Simulation summary

According to DFT-PBEsol, neutral antisite S on the Se sublattice in ordered Mg0.5Cd0.5S0.5Se0.5 (Pmm2) (32-site supercell) has a mean radial displacement of the defect's first coordination shell (positive outward) of -0.090 Å and a maximum change in position of a host atom of 0.099 Å. At the DFT-PBE level, neutral antisite Ge on the Si sublattice (next to 5 Si and 5 W) in W3Ge2Si4 (Fmm2) (27-site supercell) shows a mean radial displacement of the defect's first coordination shell (positive outward) of 0.024 Å and a maximum change in position of a host atom of 0.033 Å. At the DFT-PBE level, neutral antisite Sc on the Y sublattice in ordered YSc0.5In0.5N2 (R-3m) (32-site supercell) shows a mean radial displacement of the defect's first coordination shell (positive outward) of -0.066 Å and a maximum change in position of a host atom of 0.069 Å. At the DFT (r2SCAN) level, the neutral Al vacancy (site 1 of 2) in defect chalcopyrite cadmium aluminum selenide (I-4) (35-site supercell) shows a mean radial displacement of the defect's first coordination shell (positive outward) of -0.460 Å and a maximum change in position of a host atom of 0.895 Å. According to DFT-PBE, neutral antisite Mg on the K sublattice in ordered KMg0.5Zn0.5F3 (Fm-3m) (30-site supercell) has a mean radial displacement of the defect's first coordination shell (positive outward) of 0.001 Å and a maximum change in position of a host atom of 0.346 Å. At the DFT-PBE level, the neutral As vacancy (site 2 of 3) in ordered InP0.25As0.75 (P3m1) (32-site supercell) shows a mean radial displacement of the defect's first coordination shell (positive outward) of -0.147 Å and a maximum change in position of a host atom of 0.155 Å. At the rev-vdW-DF2 level, neutral antisite Sb on the B sublattice in GaBNSb (R3m) (28-site supercell) shows a mean radial displacement of the defect's first coordination shell (positive outward) of 2.095 Å and a maximum change in position of a host atom of 2.095 Å. At the DFT (r2SCAN) level, a neutral Al vacancy (12-fold site) in AgCuAl3 (P3m1) (30-atom cell) shows a mean radial displacement of the defect's first coordination shell (positive outward) of -0.042 Å and a maximum change in position of a host atom of 0.122 Å. According to DFT-PBEsol, the neutral O vacancy (next to 1 Mg and 3 Zn) in ordered Mg0.5Zn0.5O (P3m1) (-4.5% biaxial strain in the (0001) plane, 36-atom supercell) has a mean radial displacement of the defect's first coordination shell (positive outward) of -0.177 Å and a maximum change in position of a host atom of 0.265 Å. At the DFT-PBE level, a neutral Zr vacancy in D022 ZrAl3 (I4/mmm) (36-atom cell) shows a mean radial displacement of the defect's first coordination shell (positive outward) of -0.053 Å and a maximum change in position of a host atom of 0.243 Å. At the DFT-PBEsol level, neutral antisite Si on the Ni sublattice in CaF2-type nickel disilicide (24-site supercell) shows a mean radial displacement of the defect's first coordination shell (positive outward) of 0.077 Å and a maximum change in position of a host atom of 0.077 Å. According to DFT-PBE, the neutral Li vacancy in LiAuS (Fddd) (24-site supercell) has a mean radial displacement of the defect's first coordination shell (positive outward) of 0.101 Å and a maximum change in position of a host atom of 0.206 Å. At the DFT-PBEsol level, the neutral Al vacancy in wurtzite aluminum monophosphide (P6_3mc) (36-site supercell) shows a mean radial displacement of the defect's first coordination shell (positive outward) of -0.087 Å and a maximum change in position of a host atom of 0.089 Å. At the DFT-PBE level, a neutral In vacancy in Cu2InGaO4 (P-3m1) (32-atom cell) shows a mean radial displacement of the defect's first coordination shell (positive outward) of 0.129 Å and a maximum change in position of a host atom of 0.221 Å. At the DFT-PBE level, the neutral O vacancy (next to 2 Al and 1 Ga) in ordered In0.5Ga0.5AlO3 (Cm) (30-site supercell) shows a mean radial displacement of the defect's first coordination shell (positive outward) of -0.016 Å and a maximum change in position of a host atom of 0.428 Å. At the DFT (r2SCAN) level, neutral antisite Ta on the Nb sublattice (site 1 of 4) in HfTaNb4N6 (Pm) (24-site supercell) shows a mean radial displacement of the defect's first coordination shell (positive outward) of -0.016 Å and a maximum change in position of a host atom of 0.017 Å. According to DFT (r2SCAN), a neutral Pt vacancy (next to 1 Ge, 2 Pd, 2 Pt and 5 Si) in Pt3PdGeSi3 (Pm) (32-atom cell) has a mean radial displacement of the defect's first coordination shell (positive outward) of -0.091 Å and a maximum change in position of a host atom of 0.208 Å. According to DFT-PBE, the neutral Ge vacancy (site 4 of 4) in Ti9WGe6 (Amm2) (32-site supercell) has a mean radial displacement of the defect's first coordination shell (positive outward) of -0.113 Å and a maximum change in position of a host atom of 0.270 Å. According to DFT-PBEsol, neutral antisite Te on the Pt sublattice in PtTe (R-3m) (28-site supercell) has a mean radial displacement of the defect's first coordination shell (positive outward) of 0.211 Å and a maximum change in position of a host atom of 0.365 Å. At the DFT (r2SCAN) level, the neutral Se vacancy (site 4 of 7) in BaGa4Se7 (BGSe) (Pc) (24-site supercell) shows a mean radial displacement of the defect's first coordination shell (positive outward) of -0.185 Å and a maximum change in position of a host atom of 0.640 Å. According to DFT-PBE, neutral antisite Li on the Mn sublattice in LiMnO2 (lithium manganese dioxide) (P2/c) (32-site supercell) has a mean radial displacement of the defect's first coordination shell (positive outward) of 0.056 Å and a maximum change in position of a host atom of 0.331 Å. According to DFT-PBEsol, a neutral Si vacancy in C54 TiSi2 (Fddd) (36-atom cell) has a mean radial displacement of the defect's first coordination shell (positive outward) of -0.026 Å and a maximum change in position of a host atom of 0.112 Å. At the DFT (r2SCAN) level, the neutral Ge vacancy (next to 1 Ge and 3 Si) in ordered Ge0.75Si0.25 (P-6m2) (32-site supercell) shows a mean radial displacement of the defect's first coordination shell (positive outward) of -0.090 Å and a maximum change in position of a host atom of 0.307 Å. At the PBE+D3(BJ) level, the neutral O vacancy in beta-H2CdO2 ((0001) biaxial strain ε = -1.6% (indexed on the ordered crystal's axes), 45 atoms per cell) shows a mean radial displacement of the defect's first coordination shell (positive outward) of -1.223 Å and a maximum change in position of a host atom of 1.223 Å. At the DFT-PBEsol level, the neutral Si vacancy in ordered Si0.5Ge0.5 (Pmma) (biaxially strained by -1.2% in the (100) plane ({110} in cubic notation), cell of 32 atoms) shows a mean radial displacement of the defect's first coordination shell (positive outward) of -0.397 Å and a maximum change in position of a host atom of 0.492 Å. At the DFT-PBEsol level, neutral antisite Ge on the Si sublattice in ordered Pt2Ge0.5Si0.5 (C2/m) (24-site supercell) shows a mean radial displacement of the defect's first coordination shell (positive outward) of 0.045 Å and a maximum change in position of a host atom of 0.055 Å. According to DFT (LDA), the neutral F vacancy (next to 1 Co, 1 Fe and 2 Na) in Na2FeCoF6 (C2/m) (30-site supercell) (remark: doubtful: the result may have an error that comes from the set-up or the analysis) has a mean radial displacement of the defect's first coordination shell (positive outward) of -0.032 Å. According to DFT (LDA), neutral antisite N on the Al sublattice in ordered Al0.5Ga0.5N (P3m1) (36-site supercell) has a mean radial displacement of the defect's first coordination shell (positive outward) of 0.071 Å and a maximum change in position of a host atom of 0.191 Å. At the DFT (r2SCAN) level, a neutral Sb vacancy (site 2 of 5) in Ga2Al3Sb5 (Cm) (30-atom cell) shows a mean radial displacement of the defect's first coordination shell (positive outward) of -0.311 Å and a maximum change in position of a host atom of 0.817 Å. At the DFT (LDA) level, the neutral P vacancy in wurtzite gallium monophosphide (36-site supercell) shows a mean radial displacement of the defect's first coordination shell (positive outward) of -0.187 Å and a maximum change in position of a host atom of 0.328 Å. At the DFT (r2SCAN) level, the neutral Sr vacancy (6-fold site) in α-Sr3P2O8 (52-site supercell) shows a mean radial displacement of the defect's first coordination shell (positive outward) of 0.063 Å and a maximum change in position of a host atom of 0.117 Å. According to DFT (r2SCAN), the neutral Co vacancy in cobalt blue (CoAl2O4) (56-site supercell) has a mean radial displacement of the defect's first coordination shell (positive outward) of 0.077 Å and a maximum change in position of a host atom of 0.077 Å.